Calculated properties

According to r²SCAN+rVV10, Ba2NI [#166] has a magnetic moment per atom of 0.0 μ_B/atom.